Task: estimate the r2SCAN+rVV10 result for a Se atom (bonded to 3 Co of the surface) of reacted H2Se (split into Se (on Co) and 2 × H (on Co)) on clean Co(0001) surface (areal coverage of 1.19 per square nanometer) (remark: other products may be lower).
Answer: closest Se–Co contact distance to the surface 2.32 angstrom, d_max(Se–Co) to the surface 2.34 angstrom and vertical position with respect to the top non-H surface atom prior to adsorption 1.9 angstrom